We ran r2SCAN+rVV10 with HSE06 band edges on substitutional chromium on the zirconium site in ZrAc$_{2}$Cs$_{2}$Se$_{6}$ (space group C2/m) and found that its unpaired electrons (charge +2) is 2, its unpaired electrons (charge +1) is 3, its unpaired electrons (charge -1) is 3 and its unpaired electrons (charge -2) is 4.
We ran r2SCAN with HSE06 band edges on interstitial O in K2AgSb3O9 (space group Pn-3) (remark: further charges may be stable) and found that its unpaired electrons (charge +1) is 1 and its unpaired electrons (charge -1) is 1.
We ran r2SCAN with HSE06 band edges on substitutional fluorine on the oxygen site in WCu$_{2}$O$_{4}$ (space group P-1) (Wyckoff 2i, at 0.49 0.45 0.66 in direct coordinates) and found that its unpaired electrons (charge +1) is 0.00, its unpaired electrons (charge 0) is 1 and its unpaired electrons (charge -1) is 0.00.
When substitutional nitrogen on the oxygen site in BiAg$_{3}$O$_{3}$ (space group I4$_{1}$) (crystallographic site 8b, atomic coordinates (0.04, 0.91, 0.66)) is calculated with r2SCAN with HSE06 band edges, the unpaired electrons (charge 0) is 1 and the unpaired electrons (charge -1) is 0.00.
When interstitial Sb in GaAlSb2 (space group R3m) is calculated with r2SCAN+rVV10 with HSE06 band edges, the unpaired electrons (charge +1) is 0.00, the unpaired electrons (charge 0) is 1 and the unpaired electrons (charge -1) is 0.00.
We ran r2SCAN with HSE06 band edges on substitutional cerium on the lanthanum site in Zr$_{2}$La$_{2}$O$_{7}$ (space group Fd-3m) and found that its unpaired electrons (charge +1) is 0.00, its unpaired electrons (charge 0) is 1, its unpaired electrons (charge -2) is 1 and its unpaired electrons (charge -3) is 2.
When N on Se's site in Y2Hf2O5Se2 (space group I4/mmm) is calculated with r2SCAN with HSE06 band edges (remark: further charges may be stable), the unpaired electrons (charge 0) is 1 and the unpaired electrons (charge -1) is 0.00.
We ran r2SCAN+rVV10 with HSE06 band edges on substitutional cobalt on the molybdenum site in rhombohedral MoS$_{2}$ and found that its unpaired electrons (charge +1) is 0.00, its unpaired electrons (charge 0) is 3, its unpaired electrons (charge -1) is 4 and its unpaired electrons (charge -2) is 5.